Simulation summary

## Ga_Al defect near the interface between amorphous Al2O3 and the amorphous In3GaZn2O8 beneath it, a-Al2O3 side, 0.6 Å from interface 2, site with 5 O nearest neighbors
DFT-HSE06 results
remark: one site in one model; shallow levels aren't counted
stable charge across the gap of amorphous In3GaZn2O8: 0.00 e

## Si on Hf's site near the interface of amorphous HfO2 on amorphous In3GaZn2O8, 1.5 Å into the amorphous HfO2 from interface 1, at a site bonded to 6 O
DFT-HSE06 results
remark: one site in one model; shallow levels aren't counted
stable charge across the gap of amorphous In3GaZn2O8: 0.00 e